Crystal  Symmetry  System  Functional  Remark  Result
SiCl adlayer on the Si/Ti-terminated Ti5Si3(0001) surface  -  supercell area of 1.44 nm²  rev-vdW-DF2  at best metastable in rev-vdW-DF2; lies above a mixture of thinner and denser layers in rev-vdW-DF2; the program warned about an electronic state  eΦ at an adsorbate coverage of 6.3 per nm² 5.22 eV; average QTAIM (Bader) charge per adsorbate at 6.3 nm⁻² -0.41 e
Al3Hf  I4/mmm  free-standing 0.77 nm diameter [001] nanowire, D0₂₂ structure, 24 atoms per repeat, Al18Hf6  PBEsol on rescaled r2SCAN geometries  this method missed its lab check on elements' work functions; partly reconstructed from the ideal cut  work function Φ 3.78 eV